Calculated properties

ordered Ga0.875Al0.125Sb (space group F-43m), p-type carriers | HSE06 + spin-orbit coupling | Seebeck coefficient at 300 K (doping 1e+18 per cm³) 390 μV/K | Seebeck coefficient at 300 K (doping 1e+19 per cm³) 202 μV/K | Seebeck coefficient at 300 K (doping 1e+20 per cm³) 68 μV/K
B2 RuZr (space group Pm-3m), p-type carriers | r2SCAN + spin-orbit coupling (remark: The undoped crystal's own electrons and holes change the coefficient by 10 μV/K or more up to 10²¹ per cm³ at 300 K, up to 10²¹ at 600 K and up to 10²¹ at 900 K, and the second set's often at heavier doping and lower temperature too. Those values hang on the overlap, and on giving electrons and holes the same relaxation time. HSE06 gives these bands no gap) | Seebeck coefficient at 300 K (doping 1e+18 per cm³) 4 μV/K | Seebeck coefficient at 300 K (doping 1e+19 per cm³) 4 μV/K | Seebeck coefficient at 300 K (doping 1e+20 per cm³) 4 μV/K | Seebeck coefficient at 300 K (doping 1e+21 per cm³) 4 μV/K
potassium tetrabromozincate (K2ZnBr4) (space group P21), electron carriers | HSE06 + spin-orbit coupling | Seebeck coefficient at 300 K (doping 1e+18 per cm³) -367 μV/K | Seebeck coefficient at 300 K (doping 1e+19 per cm³) -180 μV/K | Seebeck coefficient at 300 K (doping 1e+20 per cm³) -53 μV/K
AlBaGeF (space group P4/nmm), electron carriers | HSE06 + spin-orbit coupling | Seebeck coefficient at 300 K (doping 1e+18 per cm³) 16 μV/K | Seebeck coefficient at 300 K (doping 1e+19 per cm³) 15 μV/K | Seebeck coefficient at 300 K (doping 1e+20 per cm³) 3 μV/K | Seebeck coefficient at 300 K (doping 1e+21 per cm³) -14 μV/K